Simulation summary

amorphous indium gallium oxide with an atomic In:Ga ratio of 1:5, O atom (of a hydroxyl; neighbours Ga at 1.84 Å (which has 4 O), In at 2.15 Å (6 O); H at 0.987 Å; 0.99 Å from the defect) at interstitial H (charge +1; as a hydroxyl; nearest metals Ga at 2.2 Å, Ga at 2.5 Å, In at 2.6 Å, Ga at 2.8 Å and Ga at 3.0 Å), 1 eV smearing, energy calibration from the experimental ZnO peak position
functional: r2SCAN with a full core hole
remark: not checked against measurements; a learned potential made the glass
cross section at the 1st of 3 maxima in the O K-edge NEXAFS spectrum: 1.02 Mb
σ_abs at O K-edge peak 2 of 3: 1.48 Mb
σ_peak (O K-edge XAS, peak 3 of 3): 0.39 Mb

hydroxylated wurtzite ZnO(0001), with 5.6 bridging OH per nm², surface Zn atom (bonded to 5 O; 1.1 Å below the adsorbate-free surface's top heavy atom) beside intact adsorbed N2H4, coverage 0.92 per nm²
functional: r2SCAN+rVV10
remark: the slab has an unscreened polarization field; a bond of the surface opens
shortest Zn–O bond: 2.00 Å
longest Zn–O bond length: 2.25 Å

bare monoclinic HfO2(-111), band of the symmetric Si-C stretch of CH3 bonded to Si (one mode per cell) at the reacting site after the step SiMe3Cl → SiMe3* + Cl*, 1.3 nm² cell
functional: rev-vdW-DF2
remark: the product may have lower forms
mean bond length ⟨r⟩ of the stretching bonds: 1.875 Å

SiO₂ on Si₀.₇₅Ge₀.₂₅(110) pseudomorphic to Si, Si dangling bond (backed by three Si, a centre of the Pb family) near the interface, 0.9 Å into the Si0.75Ge0.25 from interface 1, total charge 0, reaction: Si-H → bare Si + H in a nearby bond
functional: HISS + transition-state theory with a kT/h prefactor
remark: one path at one site in one model; the same calculation in HSE06 missed its lab check
base-10 logarithm of the zero-point-corrected forward rate in s⁻¹ at 125 °C: -23.7
base-10 logarithm of the zero-point-corrected forward rate in s⁻¹ at 400 °C: -8.5
log10 of the reverse-reaction rate per second with zero-point vibrational energy correction, 125 °C: 1.8
log10 of the reverse-reaction rate per second with zero-point vibrational energy correction, 400 °C: 6.5

individual gold atom adsorbed on the (110) surface of copper under an equibiaxial compressive strain of 3%
functional: r2SCAN+rVV10
nearest-neighbour distance to Cu at the saddle point for the most facile hop: 2.43 Å
transition-state height above the clean surface's topmost atom, for the lowest-barrier hop: 1.40 Å
q_Bader at the saddle point of the easiest hop: -0.39 e
Hirshfeld spin moment (absolute value) of the diffusing adatom at the top of the lowest hopping barrier: 0.00 μB

α-Al₂O₃ [R3̄c], Re_Al, charge -1, spin 1/2, about C1 symmetry, nucleus: O with 3 Al at 1.79 to 1.94 Å and 1 Re at 2.08 Å, 2.08 Å from the atom with the most spin
functional: HSE06
¹⁷O principal hyperfine coupling constant (smallest in magnitude): 7.23 MHz
intermediate-magnitude principal value of the ¹⁷O hyperfine tensor: -8.27 MHz
largest-magnitude principal value of the ¹⁷O hyperfine tensor: 8.85 MHz
core contribution to the ¹⁷O Fermi contact term: 2.68 MHz

third TS in the Mo-O bond-breaking reaction between HF₂⁻(aq) and the MoO₃ model cluster MoO₂(OH)-OMoO₂OH, 6 further explicit waters, etchant at 1 mol/L, a path on which the metal first binds the new group; at this point: Mo-O breaks
functional: ωB97M-V/SMD//B3LYP-D4
intrinsic atomic orbital partial charge on the central molybdenum atom: 2.00 e
leaving O atom charge (IAO): -0.74 e

amorphous InGaZn₄O₇ capped with amorphous HfO₂, O atom (bonded to 1 Ga at 1.96 Å and 3 Zn at 1.98 to 2.15 Å; 2.4 Å from the defect's centre; 4.3 Å into the amorphous InGaZn4O7 from the interface) at an O vacancy (charge 0; 2.0 Å into the amorphous InGaZn4O7 from the interface) in a stack
functional: HSE06 ΔSCF
remark: atoms' shifts narrowly missed their lab check; one small model of the interface; includes a wider rearrangement of the stack; atoms move off their sites
O 1s chemical shift from the average binding energy in the bulk-like region of the amorphous InGaZn₄O₇ in the absence of the defect: 0.54 eV

La₂O₃(0001) (hexagonal phase, clean surface), surface O atom (bonded to O and 4 La; 2.2 Å below the adsorbate-free surface's top heavy atom) beside reacted ClF3 (split into ClF (on La) and 2 × F (on La)), at a coverage of 0.83/nm²
functional: r2SCAN on r2SCAN+rVV10 geometries
remark: other products may be lower
O Bader charge (ground state): -0.77 e

cuprite Cu₂O, Mg_Cu, spin magnetic moments of 1 and 0 μB in charge states 0 and -1, respectively, metastable in charge state 0
functional: HSE06
acceptor ionization energy (0/-): 1.69 eV
(0/-) charge transition level below the CBM: 0.34 eV

Ru(0001)-p(2×2)-O (θ = 1/4, hcp sites), surface Ru atom (bonded to 9 Ru, and to Cl of the adsorbate; 1.2 Å below the adsorbate-free surface's top heavy atom; one of 3 alike) beside the adsorbed product of the step Si2Cl6 → SiCl3* + SiCl3* (SiCl3 = trichlorosilyl), at a coverage of 0.99/nm²
functional: PBEsol ΔSCF on r2SCAN+rVV10 geometries
remark: its lab check passed, but had no case like this; the product may have lower forms
Ru 3d5/2 binding energy (referenced to the Fermi level, calibrated to one measured line): 279.70 eV
Ru 3d5/2 CLS relative to the substrate component: -0.29 eV

amorphous mixed oxide of indium, gallium and zinc in the atomic proportions 2:1:3, Zn atom (bonded to 6 O at 1.91 to 2.27 Å), quenched, defect-free, sample ID 3
functional: HSE06 on r2SCAN geometries
remark: such values missed their lab check; a learned potential made the glass
⁶⁷Zn quadrupolar coupling constant C_Q: -26.9 MHz

amorphous Ir54Ta36N10, melt-quenched
functional: PBEsol
remark: a learned potential made the glass
shortest d(N–N): 2.44 Å
smallest distance between nitrogen and tantalum atoms: 1.97 Å
smallest distance between nitrogen and iridium atoms: 1.97 Å
shortest d(Ta–Ta): 2.85 Å
smallest distance between tantalum and iridium atoms: 2.42 Å
shortest d(Ir–Ir): 2.42 Å

pristine Mo(110), Cl atom (bonded to Ta, and to 2 Mo of the surface; one of 2 alike) of intact adsorbed TaCl5, at a coverage of 0.89/nm²
functional: r2SCAN ΔSCF on r2SCAN+rVV10 geometries
remark: not checked against measurements; at best metastable, as a reacted form is lower
ΔE_B(Cl 2p3/2) + Φ(adsorbate-free surface), relative to the average over 5 Cl bonded to Ta in gaseous TaCl₅: -2.17 eV
initial-state part of the Cl 2p3/2 shift (relative to Cl bonded to Ta in gaseous TaCl5, a mean over 5 such atoms, after adding the adsorbate-free surface's work function): 0.38 eV
final-state (screening) part of the Cl 2p3/2 shift (relative to Cl bonded to Ta in gaseous TaCl5, a mean over 5 such atoms, after adding the adsorbate-free surface's work function): -2.55 eV

(101) surface of α-cristobalite SiO₂ with 4.9 Q³ silanols per nm², reaction La-O-H* + ZrCl4 → La-O-ZrCl3* + HCl (next cycle's ligand exchange; following O-H* + LaCp3 → O-La(C5H5)2* + CpH and then O-La(C5H5)2* + H2O → O-La(C5H5)(OH)* + CpH and then O-La(C5H5)(OH)* + H2O → O-La(OH)2* + CpH; the grafted La is bonded to two O and two OH of the surface), periodic cell with a 1.63 nm² cross section
functional: rev-vdW-DF2//r2SCAN+rVV10
remark: not checked against measurements; the starting surface has a lower form
adsorption energy E_ads of the reactant (negative = exothermic): -2.00 eV
final-state energy with the by-product desorbed, referenced to the isolated reactants: -0.73 eV
reaction energy from separated reactants to separated products at the most favorable site found: -0.94 eV
energy change on going from infinitely separated reactants to surface-bound products, before any desorb: -1.02 eV
gaseous product desorption energy: 0.29 eV

amorphous Ga₂O₃, Ga atom (bonded to 5 O at 1.84 to 2.04 Å), quenched, defect-free, sample ID 8
functional: r²SCAN
remark: such values missed their lab check; a learned potential made the glass
⁷¹Ga NMR quadrupolar coupling parameter C_Q: 22.9 MHz
quadrupolar asymmetry: 0.81